Computed values

Crystal, Symmetry, Theory, Result
AlSeCl, C2/m, r2SCAN+rVV10 shifted to the HSE06 gap, energy at which direct absorption first reaches 1 per micrometre 4.79 eV; calculated offset of the absorption onset above the band gap 0.57 eV; energy at which direct absorption first reaches 10 per micrometre 5.28 eV; direct absorption coefficient at 589 nm 0.00 per μm; theoretical maximum power conversion efficiency of a 0.5 μm thick solar cell from direct absorption 0.0 %
Fe2TaSn, Fm-3m, DFT-r2SCAN, mean atoms-in-molecules (AIM) charge on Fe -0.39 e; mean atoms-in-molecules (AIM) charge on Ta 0.86 e; mean atoms-in-molecules (AIM) charge on Sn -0.08 e
monoclinic Ba2Cu3ZnF14, "C2/c, no. 15", DFT-r2SCAN, barium 5p occupation number per atom 6.0; occupied Ba 5p band centre relative to the VBM -10.28 eV; copper 3d occupation number per atom 8.8; occupied Cu 3d band centre relative to the VBM -3.72 eV; zinc 3d occupation number per atom 10; occupied Zn 3d band centre relative to the VBM -4.48 eV
orthorhombic Hf4Ru3Rh, "Pmmm, no. 47", DFT-r2SCAN, distance between the nearest hafnium and ruthenium atoms 2.79 Å; distance between the nearest hafnium and rhodium atoms 2.80 Å
orthorhombic CuAgIn2, "Imm2, no. 44", DFT-r2SCAN, calculated band gap 0.0 eV
orthorhombic Ba2Sn3, "Cmce, no. 64", DFT-r2SCAN, wavelength of the reflectance dip 570 nm; reflectance at the dip minimum 52 %
orthorhombic Tl2Ca2O5, "Cmc21, no. 36", DFT-r2SCAN, energy spacing of the two uppermost valence bands 0.00 eV
rhombohedral ErNb6Sn5, "R-3m, no. 166", DFT-r2SCAN, interband imaginary permittivity ε″ at 3 eV 17; interband imaginary permittivity ε″ at 5 eV 13
trigonal La2Pd4InGa, "P-3m1, no. 164", DFT-r2SCAN, unscreened Drude plasma energy 4.78 eV; minimum unscreened plasma energy over polarizations 3.36 eV; energy of the lowest plasmon mode 10.49 eV; localised surface plasmon Q factor (−ε1/ε2) for 633 nm light 0.54; percentage of solar radiation absorbed by an opaque slab 40 %; luminous transmittance T_lum for a 10 nm thin film 48 %
tetragonal Mg2PdCu, "P4/mmm, no. 123", DFT-r2SCAN, interband imaginary permittivity ε″ at 0.5 eV 46; interband imaginary permittivity ε″ at 0.75 eV 34; interband imaginary permittivity ε″ at 1 eV 14; interband imaginary permittivity ε″ at 1.25 eV 7.7; interband imaginary permittivity ε″ at 1.5 eV 5.1; interband imaginary permittivity ε″ at 2 eV 6.4
tetragonal MnPt5Ga, "P4/mmm, no. 123", DFT-r2SCAN, V/N 16 Å³/atom
triclinic C20H24Cl6Sn2, "P-1, no. 2", r2SCAN+rVV10, distance between the nearest carbon and hydrogen atoms 1.08 Å; C–C nearest-neighbor distance 1.39 Å; distance between the nearest tin and carbon atoms 2.14 Å; distance between the nearest tin and chlorine atoms 2.33 Å